{"formula": "In0.75Ga0.25As0.8125Sb0.1875/In0.75Al0.25As0.75Sb0.25 grown on InAs(001)", "xc": "HSE06+SOC", "Ec(In0.75Al0.25As0.75Sb0.25) - Ec(In0.75Ga0.25As0.8125Sb0.1875) [eV]": 0.298, "Ev(In0.75Ga0.25As0.8125Sb0.1875) - Ev(In0.75Al0.25As0.75Sb0.25) [eV]": 0.0919, "theoretical Eg(In0.75Ga0.25As0.8125Sb0.1875) [eV]": 0.164, "theoretical Eg(In0.75Al0.25As0.75Sb0.25) [eV]": 0.554}
{"formula": "In0.375Ga0.625As/In0.6875Al0.3125P grown on In0.375Ga0.625As(001)", "xc": "HSE06+SOC", "Ec(In0.6875Al0.3125P) - Ec(In0.375Ga0.625As) [eV]": 0.689, "Ev(In0.375Ga0.625As) - Ev(In0.6875Al0.3125P) [eV]": 0.556, "theoretical Eg(In0.375Ga0.625As) [eV]": 0.743, "theoretical Eg(In0.6875Al0.3125P) [eV]": 1.99}
{"formula": "AlN/Al0.75Ga0.25N on GaN(0001)", "xc": "HSE06+SOC", "Ec(Al0.75Ga0.25N) - Ec(AlN) [eV]": -0.446, "theoretical Eg(AlN) [eV]": 5.08, "theoretical Eg(Al0.75Ga0.25N) [eV]": 4.54}
{"formula": "β-Ga2O3/β-Al1.5Ga0.5O3 on β-Al0.75Ga1.25O3(−201)", "xc": "a dielectric-dependent hybrid+SOC", "Ec(β-Al1.5Ga0.5O3) - Ec(β-Ga2O3) [eV]": 1.25, "theoretical Eg(β-Ga2O3) [eV]": 5.21, "theoretical Eg(β-Al1.5Ga0.5O3) [eV]": 6.86}
{"formula": "In0.5Ga0.5As/In0.25Al0.75As grown on In0.25Al0.75As(001)", "xc": "HSE06+SOC", "Ec(In0.25Al0.75As) - Ec(In0.5Ga0.5As) [eV]": 0.732, "Ev(In0.5Ga0.5As) - Ev(In0.25Al0.75As) [eV]": 0.470, "theoretical Eg(In0.5Ga0.5As) [eV]": 0.727, "theoretical Eg(In0.25Al0.75As) [eV]": 1.93}
{"formula": "β-Al0.25Ga1.75O3/β-Al1.5Ga0.5O3 on β-Al1.25Ga0.75O3(010)", "xc": "a dielectric-dependent hybrid+SOC", "Ec(β-Al1.5Ga0.5O3) - Ec(β-Al0.25Ga1.75O3) [eV]": 1.31, "theoretical Eg(β-Al0.25Ga1.75O3) [eV]": 5.50, "theoretical Eg(β-Al1.5Ga0.5O3) [eV]": 7.00}
{"formula": "Hg0.6875Zn0.1875Cd0.125S0.1875Te0.8125/Hg0.375Cd0.625Se0.5625Te0.4375 grown on CdTe(001)", "xc": "HSE06+SOC", "Ec(Hg0.375Cd0.625Se0.5625Te0.4375) - Ec(Hg0.6875Zn0.1875Cd0.125S0.1875Te0.8125) [eV]": 0.0610, "Ev(Hg0.6875Zn0.1875Cd0.125S0.1875Te0.8125) - Ev(Hg0.375Cd0.625Se0.5625Te0.4375) [eV]": 0.228, "theoretical Eg(Hg0.6875Zn0.1875Cd0.125S0.1875Te0.8125) [eV]": 0.127, "theoretical Eg(Hg0.375Cd0.625Se0.5625Te0.4375) [eV]": 0.416}
{"formula": "ZnO/Mg0.125Zn0.875O on ZnO(10−10)", "xc": "HSE06+SOC", "Ec(Mg0.125Zn0.875O) - Ec(ZnO) [eV]": 0.159, "theoretical Eg(ZnO) [eV]": 2.47, "theoretical Eg(Mg0.125Zn0.875O) [eV]": 2.73}
{"formula": "Zn0.125Cd0.875Se/Cd0.3125Mg0.6875Se grown on Zn0.25Cd0.75Se(001)", "xc": "HSE06+SOC", "Ec(Cd0.3125Mg0.6875Se) - Ec(Zn0.125Cd0.875Se) [eV]": 0.750, "Ev(Zn0.125Cd0.875Se) - Ev(Cd0.3125Mg0.6875Se) [eV]": 0.514, "theoretical Eg(Zn0.125Cd0.875Se) [eV]": 1.44, "theoretical Eg(Cd0.3125Mg0.6875Se) [eV]": 2.70}
{"formula": "GaSb/In0.25Al0.75As grown on In0.5625Ga0.4375As(001)", "xc": "HSE06+SOC", "Ec(In0.25Al0.75As) - Ec(GaSb) [eV]": -0.0984, "Ev(GaSb) - Ev(In0.25Al0.75As) [eV]": 1.18, "theoretical Eg(GaSb) [eV]": 0.655, "theoretical Eg(In0.25Al0.75As) [eV]": 1.74}
{"formula": "In0.5Ga0.5As0.9375Sb0.0625/In0.25Al0.75As0.5Sb0.5 grown on InP(001)", "xc": "HSE06+SOC", "Ec(In0.25Al0.75As0.5Sb0.5) - Ec(In0.5Ga0.5As0.9375Sb0.0625) [eV]": 0.951, "Ev(In0.5Ga0.5As0.9375Sb0.0625) - Ev(In0.25Al0.75As0.5Sb0.5) [eV]": -0.0684, "theoretical Eg(In0.5Ga0.5As0.9375Sb0.0625) [eV]": 0.562, "theoretical Eg(In0.25Al0.75As0.5Sb0.5) [eV]": 1.44}
{"formula": "In0.1875Ga0.8125As0.5625P0.4375/In0.125Al0.8125Ga0.0625P grown on GaAs(001)", "xc": "HSE06+SOC", "Ec(In0.125Al0.8125Ga0.0625P) - Ec(In0.1875Ga0.8125As0.5625P0.4375) [eV]": -0.218, "Ev(In0.1875Ga0.8125As0.5625P0.4375) - Ev(In0.125Al0.8125Ga0.0625P) [eV]": 0.642, "theoretical Eg(In0.1875Ga0.8125As0.5625P0.4375) [eV]": 1.52, "theoretical Eg(In0.125Al0.8125Ga0.0625P) [eV]": 1.95}